Compound	Space group	System	Functional	Volume [Å³/atom]
tetragonal HfVO4	P-42_1m	2/2 SL	PBEsol	11.1